{"formula": "baddeleyite-type hafnium(IV) oxide", "case": "F(O)–N(O) pair, charge -1, spin 1/2, on the O site with 4 Hf at a mean 2.20 Å and the O site with 3 Hf at a mean 2.08 Å, about C1 symmetry, nucleus: F with 3 Hf at 2.17 to 2.29 Å, part of the defect, 2.17 Å from the atom with the most spin", "xc": "DD-PBE0 on HSE06 geometries", "¹⁹F isotropic hfc constant [MHz]": 16.0, "anisotropic hf coupling A_aniso of ¹⁹F (A∥ = A_iso + 2A_aniso) [MHz]": 6.28, "spin-up minus spin-down electron count in the atom's Voronoi cell [electrons]": 0.010}
{"formula": "quartz (silicon(IV) oxide)", "sg": "P3221", "case": "F(O)–V(Si) pair, charge 0, spin 1/2, about C1 symmetry, nucleus: F with 1 Si at 1.58 Å, part of the defect, 3.15 Å from the atom with the most spin", "xc": "DD-PBE0 on HSE06 geometries", "¹⁹F isotropic hfc constant [MHz]": -1.50, "anisotropic hf coupling A_aniso of ¹⁹F (A∥ = A_iso + 2A_aniso) [MHz]": 1.84, "spin-up minus spin-down electron count in the atom's Voronoi cell [electrons]": -0.001}